Q: What does r²SCAN+rVV10 give for a Pca2_1 ZrO2 (101) slab in vacuum (8 cation layers) (polar axis c, in-plane lattice relaxed, with areas as cut, with 1 × (OH⁻ added on the positive face and H⁺ added on the negative face) per 37 Å² cell) (remark: not checked against measurements)?
A: The mid-film polar off-centering as a proportion of bulk, measured along the bulk off-centering direction is 115 %, the in-plane cation–anion polar displacement magnitude δ∥ at the film center is 0.233 Å and the mid-slab polar offset of cations from anions in the direction of the positive surface is 0.238 Å.

Q: What does r²SCAN+rVV10 give for a Pca2_1 HfO2 (111) slab in vacuum (5 cation layers) (polar axis: c, cell area: 45 Å², adsorbed H2O: 4 per face, H⁺ moved from positive to negative face: 1) (remark: not checked against measurements)?
A: The mid-film polar off-centering as a proportion of bulk, measured along the bulk off-centering direction is 102 %, the in-plane cation–anion polar displacement magnitude δ∥ at the film center is 0.231 Å and the mid-slab polar offset of cations from anions in the direction of the positive surface is 0.179 Å.